With r2SCAN, we obtain for NaBaP in P4/nmm a density of 3.731 g/cm³, a mean distance to the nearest neighbour of 3.084 Å, a lattice constant a of 4.672 Å, a lattice constant c of 7.800 Å and a mean distance from the P site to its 9 nearest neighbours of 3.203 Å.

Calculations on L12 TiPt3 in Pm-3m (+1% uniaxial strain along [111]) with PET-OMat-S (machine-learned potential) (remark: without LO-TO splitting) yield a top optical phonon of 171 cm-1.

With r2SCAN+D3(BJ)-ATM, we obtain for AgMo6Ru in Pm-3 an energy of formation of 0.26 eV/atom.

Calculations on Rb2InScS4 in P2/m with SevenNet-l3i5 (machine-learned potential) yield an energy of formation of -1.29 eV/atom.

Calculations on L12 Mn3Ge in Pm-3m (-1% biaxial strain in the (001) plane) with PBEsol+DMFT yield a largest lasting moment of a d shell in the paramagnet of 2.792 μB and a largest instantaneous moment of a d shell of 3.167 μB.

Calculations on RuZn2 in P4/mmm with HSE06 yield an elastic constant C44 of 60.81 GPa, a Poisson's ratio (Hill average) of 0.312, a longitudinal speed of sound in a polycrystal of 4.996 km/s, a transverse speed of sound in a polycrystal of 2.610 km/s and an elastic Debye temperature of 336.7 K.

With HSE06, we obtain for CaO6SiTe in P312 a calculated band gap of 5.42 eV.

With HSE06, we obtain for AuBr2Rb3 in I4/mmm a calculated band gap of 3.49 eV.

With LDA, we obtain for NiSi4Ta in R-3m an energy of formation of -0.28 eV/atom.

With r2SCAN, we obtain for GeHfO4 in I41/a ((001)-plane biaxial strain: +2.4%, cell clamped out of plane) a lowest optical phonon at the zone centre (negative if imaginary) of 131.5 cm⁻¹, a mean electronic relative permittivity of 4.415, a long-wavelength refractive index (mean over directions) of 2.101 and a birefringence (extraordinary less ordinary index) of -0.075.

With r2SCAN, we obtain for BaPbS2 in Pm a volume of 30.9 Å³/atom.

Calculations on Al5GaN6 in P31m with LDA yield a hole mass (harmonic mean over directions) of 0.702 m_e.

Calculations on CdO3Zn2 in Cmc21 with revM11 yield a calculated smallest direct gap of 7.647 eV.

With HSE06, we obtain for Lu2S4Sr in Fd-3m a calculated smallest direct gap of 3.717 eV.

With rVV10, we obtain for AgCu2Sn4 in R-3m (remark: doubtful) a density of states within about 0.2 eV of the Fermi level of 0.432 states/eV per atom.

Calculations on Ga2IrSc in Cmcm with HSE06 yield a lowest optical phonon at the zone centre (negative if imaginary) of 80.23 cm⁻¹.

With HSE06, we obtain for Ga3AlSb4 in Amm2 (+1.2% uniaxial strain along [001]) (remark: without LO-TO splitting) a top optical phonon of 327 cm-1.

Calculations on Al3As2GaGeSe in Cm with PBEsol yield a transverse speed of sound in a polycrystal of 2.958 km/s and an elastic Debye temperature of 343.4 K.

Calculations on AlCu3 in I4/mmm with PBEsol yield a resistivity from phonons at 300 K (in the basal plane) of 4.300 μΩ cm, a resistivity from phonons at 300 K (along c) of 4.896 μΩ cm, an electron-phonon coupling constant λ of 0.278 and an electrons' mean free path at 300 K of 17.36 nm.

Calculations on CdHg2STe3Zn in Amm2 with HSE06 yield a hole mass (harmonic mean over directions) of 0.119 m_e and an energy of mixing from Cd3ZnSTe3 and Hg3ZnSTe3 in the Amm2 structure of 9.365 meV/atom.

With PBEsol, we obtain for Cu2VZn3 in P4/mmm a density of 8.256 g/cm³, a mean distance to the nearest neighbour of 2.577 Å, a lattice constant a of 2.610 Å, a lattice constant c of 11.05 Å and a mean distance from the Zn site to its 12 nearest neighbours of 2.608 Å.

With r2SCAN, we obtain for V4InZnC2 in P-6m2 a density of states within about 0.2 eV of the Fermi level of 0.496 states/eV per atom.

With r2SCAN, we obtain for CoNbTi4 in P4/mmm a volume of 16.0 Å³/atom.

With LDA, we obtain for Mg2NSb in R-3m a density of states within about 0.2 eV of the Fermi level of 0.131 states/eV per atom, a shear modulus (Hill average) of 39.71 GPa, a Young's modulus (Hill average) of 102.6 GPa, an elastic constant C11 of 206.5 GPa, an elastic constant C12 of 69.35 GPa and an elastic constant C13 of 14.91 GPa.

Calculations on Cu4AgIn in C2/m (on the lattice of Au4AgIn) with MACE-MPA-0 (machine-learned potential) yield a lowest optical phonon at the zone centre (negative if imaginary) of -35.21 cm⁻¹.

Calculations on CSiTiV in P-3m1 with PET-OMAD-S (machine-learned potential) yield a bulk modulus of 182 GPa.

Calculations on CrNb3V2 in Cmmm ((001) in-plane biaxial strain of +2.4%) with HSE06 yield a lowest optical phonon at the zone centre (negative if imaginary) of 106.0 cm⁻¹.

With r2SCAN, we obtain for AgInSe2 in P3m1 a density of states within about 0.2 eV of the Fermi level of 0.163 states/eV per atom, a mean Fermi velocity of 2.671 10⁵ m/s and an energy relative to the I-42d structure of 92.74 meV/atom.

Calculations on AuKO in I4/mmm with HSE06 (remark: without LO-TO splitting) yield a top optical phonon of 555 cm-1.

Calculations on Al2InN5Sc2 in R-3m with SCAN yield a mean electron mass of 0.46 m_e.

With r2SCAN, we obtain for GaNbO4 in I-4 a lowest optical phonon at the zone centre (negative if imaginary) of 14.54 cm⁻¹.

Calculations on Ag2CuPt in P4mm with PBEsol yield a lowest optical phonon at the zone centre (negative if imaginary) of 88.22 cm⁻¹, a resistivity from phonons at 300 K (in the basal plane) of 3.226 μΩ cm, a resistivity from phonons at 300 K (along c) of 3.772 μΩ cm, an electron-phonon coupling constant λ of 0.148 and an electrons' mean free path at 300 K of 29.61 nm.